DFT results

Ga₂Zn₂MnP₄ (Cm) by r2SCAN+rVV10 => computed minimum vertical gap between the valence and conduction bands 0.90 eV